Simulation summary

Task: estimate the r2SCAN+rVV10 result for a surface Ru atom (bonded to 9 Ru, and to 2 C of the adsorbate; 0.1 Å above the adsorbate-free surface's top heavy atom; one of 2 alike) beside the adsorbed product of the step Ru(EtCp)2 → Ru(EtCp)* + EtCp* on clean Ru(0001) (coverage 0.99 per nm²) (remark: the product may have lower forms).
Answer: shortest Ru–Ru bond length 2.64 angstrom, maximum Ru–Ru bond length 2.74 angstrom, shortest Ru–C bond length to the adsorbate 2.26 angstrom and longest Ru–C bond length to the adsorbate 2.31 angstrom

Q: What does r2SCAN ΔSCF give for an O atom (neighbours Zn at 2.03 Å (which has 4 O), Zn at 2.08 Å (4 O), In at 2.09 Å (5 O), In at 2.17 Å (5 O); 3.36 Å from the defect) at an O vacancy (charge +2; the missing O was bonded to 3 In; nearest metals In at 2.0 Å, In at 2.3 Å, Zn at 3.3 Å, In at 3.3 Å and In at 3.6 Å) in amorphous indium-zinc oxide (2:1 In:Zn) (remark: not checked against measurements; a learned potential made the glass; the structure isn't a minimum in HSE06; includes a lasting rearrangement of the glass; without the cell's charged background, about 0.2 eV higher per unit of positive charge)?
A: The O 1s core-level binding energy shift relative to the O average in the defect-free film is -0.11 eV.

Q: What does PBEsol ΔSCF on r2SCAN+rVV10 geometries give for an N atom (in C8H20N2OTa; bonded to 2 C and Ta) of the adsorbed product of the step O-Ta(NtBu)(NEt2)2* + H2O → O-Ta(NtBu)(NEt2)(OH)* + HNEt2 (earlier: Ta(NtBu)(NEt2)3 binds at O-H and loses NEt2 as HNEt2) on amorphous InGaZnO4 surface with OH at an areal density of 6.9 nm⁻² (coverage 0.86 per nm²) (remark: its lab check passed, but had no case like this; one small patch, and a learned potential made the glass; the surface is metastable, as it has a lower form; the product may have lower forms)?
A: The N 1s binding energy (referenced to the vacuum level of the adsorbate-free surface, calibrated to one measured line) is 402.19 eV.

Task: estimate the HSE06 ΔSCF on r2SCAN geometries result for a titanium–nitrogen defect pair (Ti_Hf–N_O) in zircon-type hafnium silicate (charge -1, atom: Hf with 7 O at 2.10 to 2.30 Å and 1 N at 2.25 Å, 2.2 Å from the defect) (remark: such values missed their lab check, which had only other elements; the frozen core may make Hf's shifts 10 to 20% too large).
Answer: ΔBE(Hf 4f) vs. defect-free bulk -0.62 eV

Q: What does RPBE give for a nitrogen–fluorine defect pair (N_S–F_S) in 2H-molybdenum disulphide [P63/mmc] (2H polytype, at the measured lattice, charge -1, Cs symmetry, local vibrational mode: the 3rd highest of 5)?
A: The harmonic wavenumber is 543 cm⁻¹.

Q: What does rev-vdW-DF2 give for the band of the symmetric Si-C stretch of CH3 bonded to Si (one mode per cell) at the reacting site after the step SiMe3(NMe2) → SiMe3* + NMe2* on bare Ag(111) (1.2 nm² cell) (remark: such values missed their lab check in r2SCAN+rVV10; the product may have lower forms)?
A: The harmonic wavenumber is 587 cm⁻¹.

Task: estimate the HSE06 on r2SCAN geometries result for a Ga atom (bonded to 5 O at 1.83 to 2.22 Å) (the lower in coupling of 2 such) in amorphous In-Ga-Zn oxide (In:Ga:Zn = 3:2:1) (defect-free, quenched sample 4) (remark: such values missed their lab check; a learned potential made the glass).
Answer: ⁷¹Ga quadrupole coupling constant (C_Q) -24.7 MHz

Q: What does HSE06 give for a titanium–lithium defect pair (Ti_Ga–Li_Ga) in β-gallium(III) oxide (in its lowest form at each charge) (remark: the supercell may bias an open shell's anisotropy; not checked against measurements)?
A: The hydrostatic strain-induced shift in formation energy for charge state q = 0 at ΔV/V = -1.5% is 45 meV, the hydrostatic strain-induced shift in formation energy for charge state q = 0 at ΔV/V = +1.5% is -52 meV, the E_form(ε_biax = -2%) − E_form(ε_biax = 0), (001) plane, q = 0 is 95 meV, the E_form(ε_biax = +2%) − E_form(ε_biax = 0), (001) plane, q = 0 is -170 meV, the formation energy relative to the unstrained crystal at -1% strain under [100] uniaxial stress, defect charge 0 is 44 meV and the formation energy relative to the unstrained crystal at +1% strain under [100] uniaxial stress, defect charge 0 is -46 meV.